compound  system  theory  remark  result
OH-terminated amorphous TiO2 (4.1 OH nm⁻²)  reaction O-H* + Ti(NMe2)4 → O-Ti(NMe2)3* + HNMe2 (Ti(NMe2)4 = tetrakis(dimethylamido)titanium) at a full inhibitor layer of bis(dimethylamino)dimethylsilane (bound by SiMe2(NMe2)2 + H* → SiC4H12N* + C2H7N; 2.0 per nm²), cell footprint 1.46 nm², gas pressure set to 10 Pa  transition-state theory on optB88-vdW//r2SCAN+rVV10  not checked against measurements; one patch of a glass that a learned potential made; with estimated vibrations  Arrhenius activation energy of the surface reaction starting from the adsorbed state at 250 °C 0.48 eV; log k (base 10, k in s⁻¹) for the surface reaction from the adsorbed state at 250 °C 4.3; log k_b (base 10, backward reaction, s⁻¹) at 250 °C 11.0; log10 of the fraction of impinging molecules that react at 250 °C -4.5
clean (0001) surface of ruthenium  reaction HfCp(NMe2)3 → C11H22HfN3* + H* (by C-H scission; HfCp(NMe2)3 = (cyclopentadienyl)tris(dimethylamido)hafnium) at a full inhibitor layer of butanethiol (bound by BuSH → C4H9S* + ½ H2; 5.7 per nm²), less one molecule per cell,, cell footprint 1.57 nm², gas pressure set to 10 Pa  transition-state theory on optB88-vdW//r2SCAN+rVV10  not checked against measurements; a higher saddle may lie on the way; an unconfirmed saddle; with estimated vibrations  Arrhenius activation energy of the surface reaction starting from the adsorbed state at 250 °C 2.28 eV; log k (base 10, k in s⁻¹) for the surface reaction from the adsorbed state at 250 °C -13.7; log10 of the fraction of impinging molecules that react at 250 °C -24.9
OH-terminated amorphous SiO2 (4.1 OH nm⁻²)  reaction O-H* + Hf(OtBu)4 → O-Hf(OtBu)3* + tBuOH (Hf(OtBu)4 = tetrakis(tert-butoxo)hafnium) at a full inhibitor layer of (dimethylamino)trimethylsilane (bound by SiMe3(NMe2) + H* → SiC3H9* + C2H7N; 2.8 per nm²), cell footprint 1.45 nm², gas pressure set to 10 Pa  transition-state theory on r2SCAN+rVV10  not checked against measurements; from a constrained structure, not a true saddle; one patch of a glass that a learned potential made; the slab has a lower form; with estimated vibrations  Arrhenius activation energy of the surface reaction starting from the adsorbed state at 250 °C 2.14 eV; lg(A/s⁻¹) for the forward reaction of the adsorbed reactant, T = 250 °C 8.7; log k (base 10, k in s⁻¹) for the surface reaction from the adsorbed state at 250 °C -11.9; log10 of the fraction of impinging molecules that react at 250 °C -25.9
bare noncrystalline Al2O3  reaction Ru(EtCp)2 → Ru(EtCp)* + EtCp* (Ru(EtCp)2 = bis(ethylcyclopentadienyl)ruthenium), cell footprint 1.11 nm², gas pressure set to 10 Pa  transition-state theory on r2SCAN+rVV10  this method missed its lab check on sticking probabilities; includes a rearrangement of the surface; one patch of a glass that a learned potential made; the saddle covers only part of the step  Arrhenius activation energy of the surface reaction starting from the adsorbed state at 250 °C 2.21 eV; lg(A/s⁻¹) for the forward reaction of the adsorbed reactant, T = 250 °C 13.8; log k (base 10, k in s⁻¹) for the surface reaction from the adsorbed state at 250 °C -7.4; log₁₀ of the forward reaction rate per surface site (s⁻¹) at 250 °C, back reaction ignored -7.6
bare Cu(111)  reaction Hf(OtBu)4 → Hf(OtBu)3* + OtBu* (Hf(OtBu)4 = tetrakis(tert-butoxo)hafnium) at a full inhibitor layer of acetylacetone (enol) (bound by Hacac → C5H7O2* + ½ H2; 2.7 per nm²), less one molecule per cell,, 1.48 nm² cell, gas at 10 Pa  transition-state theory on optB88-vdW//r2SCAN+rVV10  not checked against measurements; an unconfirmed saddle; the inhibitors move aside, over an unknown barrier; with estimated vibrations  Arrhenius activation energy of the surface reaction starting from the adsorbed state at 250 °C 0.62 eV; log k (base 10, k in s⁻¹) for the surface reaction from the adsorbed state at 250 °C 6.7; log10 of the fraction of impinging molecules that react at 250 °C -2.3
hydroxylated monoclinic ZrO2(-111), with 4.5 bridging OH per nm²  reaction O-H* + Mo(PhEt)2 → O-Mo(PhEt)(PhEt·H)* (Mo(PhEt)2 = bis(ethylbenzene)molybdenum), 1.33 nm² cell, gas at 10 Pa  transition-state theory on rev-vdW-DF2//r2SCAN+rVV10  this method missed its lab check on sticking probabilities; a lower path may exist; with estimated vibrations  Arrhenius activation energy of the surface reaction starting from the adsorbed state at 250 °C 1.23 eV; log k (base 10, k in s⁻¹) for the surface reaction from the adsorbed state at 250 °C 1.2; log k_b (base 10, backward reaction, s⁻¹) at 250 °C 5.8; log₁₀ of the forward reaction rate per surface site (s⁻¹) at 250 °C, back reaction ignored -5.5
bare W(110)  reaction Ru(tmm)(CO)3 → C7H5O3Ru* + H* (by C-H scission; Ru(tmm)(CO)3 = tricarbonyl(trimethylenemethane)ruthenium) at a full inhibitor layer of pyridine (bound by pyridine → C5H4N* + ½ H2; 4.7 per nm²), 1.48 nm² cell, gas at 10 Pa  transition-state theory on rev-vdW-DF2//r2SCAN+rVV10  not checked against measurements; from a constrained structure, not a true saddle; the inhibitors move aside, over an unknown barrier; the top may be a constrained point on the way into the layer; with estimated vibrations  Arrhenius activation energy of the surface reaction starting from the adsorbed state at 250 °C 2.55 eV; log k (base 10, k in s⁻¹) for the surface reaction from the adsorbed state at 250 °C -14.1; log k_b (base 10, backward reaction, s⁻¹) at 250 °C 3.2; log10 of the fraction of impinging molecules that react at 250 °C -28.9
amorphous Si3N4 film surface with NH2 and NH site densities of 4.3 and 4.3 nm⁻², respectively  reaction N-H* + Hf(NMe2)4 → N-Hf(NMe2)3* + HNMe2 (Hf(NMe2)4 = tetrakis(dimethylamido)hafnium) at a full inhibitor layer of trichloro(propyl)silane (bound by Si(nPr)Cl3 + H* → SiC3H7Cl2* + HCl; 2.6 per nm²), less one molecule per cell,, cell footprint 1.16 nm², gas pressure set to 10 Pa  transition-state theory on optB88-vdW//r2SCAN+rVV10  not checked against measurements; its edge-sharing tetrahedra may be unusually reactive; one patch of a glass that a learned potential made; the slab has a lower form; with estimated vibrations  Arrhenius activation energy of the surface reaction starting from the adsorbed state at 250 °C 1.20 eV; log k (base 10, k in s⁻¹) for the surface reaction from the adsorbed state at 250 °C -3.1; log k_b (base 10, backward reaction, s⁻¹) at 250 °C 10.3; log10 of the fraction of impinging molecules that react at 250 °C -15.0
OH-terminated amorphous HfO2 (6.7 OH nm⁻²)  reaction O-H* + SiMe2(nBu)(NMe2) → O-SiMe2(nBu)* + HNMe2 (SiMe2(nBu)(NMe2) = butyl(dimethylamino)dimethylsilane), cell footprint 1.19 nm², gas pressure set to 10 Pa  transition-state theory on ωB97M-V//r2SCAN+rVV10  r2SCAN+rVV10 missed its lab check on sticking probabilities; crowded by its periodic images; one patch of a glass that a learned potential made  Arrhenius activation energy of the surface reaction starting from the adsorbed state at 250 °C 1.29 eV; log k (base 10, k in s⁻¹) for the surface reaction from the adsorbed state at 250 °C -0.5
TiN (100), bare  reaction HexSH → C6H13S* + H* (by S-H scission, on the surface's metal atoms; HexSH = hexanethiol), cell footprint 1.16 nm², gas pressure set to 10 Pa  transition-state theory on rev-vdW-DF2//r2SCAN+rVV10  this method missed its lab check on sticking probabilities; a structure isn't fully relaxed; crowded by its periodic images; with estimated vibrations  Arrhenius activation energy of the surface reaction starting from the adsorbed state at 250 °C 0.52 eV; log k (base 10, k in s⁻¹) for the surface reaction from the adsorbed state at 250 °C 7.7; log k_b (base 10, backward reaction, s⁻¹) at 250 °C 5.7; log10 of the fraction of impinging molecules that react at 250 °C -0.9
AlN(0001) with every outermost Al atom capped, 75% by NH2 and 25% by NH3  reaction N-H* + Ru(cymene)(chd) → N-Ru(cymene)(chd·H)* (Ru(cymene)(chd) = (1,3-cyclohexadiene)(p-cymene)ruthenium), cell footprint 1.00 nm², gas pressure set to 10 Pa  transition-state theory on r2SCAN+rVV10  this method missed its lab check on sticking probabilities; a higher saddle may lie on the way; a lower path may exist; crowded by its periodic images; the polar slab has an unscreened field  Arrhenius activation energy of the surface reaction starting from the adsorbed state at 250 °C 2.11 eV; lg(A/s⁻¹) for the forward reaction of the adsorbed reactant, T = 250 °C 11.9; log k (base 10, k in s⁻¹) for the surface reaction from the adsorbed state at 250 °C -8.4; log₁₀ of the forward reaction rate per surface site (s⁻¹) at 250 °C, back reaction ignored -14.7
amorphous WO3 slab with a surface OH density of 4.1 per nm², modeling the native oxide on tungsten  reaction O-H* + Ru(dmbd)(CO)3 → O-Ru(CO)3(dmbd·H)* (Ru(dmbd)(CO)3 = tricarbonyl(2,3-dimethylbutadiene)ruthenium), cell footprint 1.46 nm², gas pressure set to 10 Pa  transition-state theory on optB88-vdW//r2SCAN+rVV10  r2SCAN+rVV10 missed its lab check on sticking probabilities; a lower path may exist; one patch of a glass that a learned potential made  Arrhenius activation energy of the surface reaction starting from the adsorbed state at 250 °C 0.75 eV; log k (base 10, k in s⁻¹) for the surface reaction from the adsorbed state at 250 °C 5.6; log k_b (base 10, backward reaction, s⁻¹) at 250 °C 6.5; log₁₀ of the forward reaction rate per surface site (s⁻¹) at 250 °C, back reaction ignored 0.0
clean (110) surface of molybdenum  reaction [C4H9S]* + InMe3 → Me* + [C4H9S]InMe2 (InMe3 = trimethylindium) at a full inhibitor layer of butanethiol (bound by BuSH → C4H9S* + ½ H2; 5.9 per nm²), cell footprint 1.54 nm², gas pressure set to 10 Pa  transition-state theory on optB88-vdW//r2SCAN+rVV10  not checked against measurements; from a constrained structure, not a true saddle; the top may be a constrained point on the way into the layer; with estimated vibrations  Arrhenius activation energy of the surface reaction starting from the adsorbed state at 250 °C 3.27 eV; log k (base 10, k in s⁻¹) for the surface reaction from the adsorbed state at 250 °C -19.4; log10 of the fraction of impinging molecules that react at 250 °C -31.6
Si(100) (2×1) reconstructed surface with every dimer atom capped by one H  reaction Si-H* + MoCl5 → Si-MoCl4* + HCl, cell footprint 1.18 nm², gas pressure set to 10 Pa  transition-state theory on r2SCAN+rVV10  this method missed its lab check on sticking probabilities; with estimated vibrations  Arrhenius activation energy of the surface reaction starting from the adsorbed state at 250 °C 0.71 eV; lg(A/s⁻¹) for the forward reaction of the adsorbed reactant, T = 250 °C 12.4; log k (base 10, k in s⁻¹) for the surface reaction from the adsorbed state at 250 °C 5.5; log k_b (base 10, backward reaction, s⁻¹) at 250 °C 8.1; log10 of the fraction of impinging molecules that react at 250 °C -4.8
CoSi2(111) terminating in a Si-Co-Si sandwich layer, without adsorbates  reaction MoO2Cl2 → MoO2Cl* + Cl*, cell footprint 1.10 nm², gas pressure set to 10 Pa  transition-state theory on rev-vdW-DF2//r2SCAN+rVV10  this method missed its lab check on sticking probabilities; a higher saddle may lie on the way; other bonds change too; the adsorbed molecule has a nearly broken bond  Arrhenius activation energy of the surface reaction starting from the adsorbed state at 250 °C 0.22 eV; log k (base 10, k in s⁻¹) for the surface reaction from the adsorbed state at 250 °C 10.5; log₁₀ of the forward reaction rate per surface site (s⁻¹) at 250 °C, back reaction ignored 4.2
bare Co(0001)  reaction Ru(EtCp)2 → C14H17Ru* + H* (by C-H scission; Ru(EtCp)2 = bis(ethylcyclopentadienyl)ruthenium) at a full inhibitor layer of acetic acid (bound by AcOH → C2H3O2* + ½ H2; 6.8 per nm²), less one molecule per cell,, 1.47 nm² cell, gas at 10 Pa  transition-state theory on optB88-vdW//r2SCAN+rVV10  not checked against measurements; with estimated vibrations  Arrhenius activation energy of the surface reaction starting from the adsorbed state at 250 °C 1.42 eV; log k (base 10, k in s⁻¹) for the surface reaction from the adsorbed state at 250 °C -0.6; log k_b (base 10, backward reaction, s⁻¹) at 250 °C 10.5; log10 of the fraction of impinging molecules that react at 250 °C -9.3